At the r²SCAN on HSE06 geometries level, Y on Hf's site next to a vacancy of O in monoclinic HfO2 (P21/c) (charge 0, spin 1/2, on the O site with 3 Hf at a mean 2.08 Å, about C1 symmetry) shows a total hafnium spin population of 0.52 electrons, a total oxygen spin population of 0.32 electrons and a total yttrium spin population of 0.16 electrons.